Computed values

Formula & Symmetry & Theory & Work function [eV] \\
\hline
tetragonal Hf3OsCu2(113) surface & P4/mmm, tetragonal & r2SCAN meta-GGA & 3.5 \\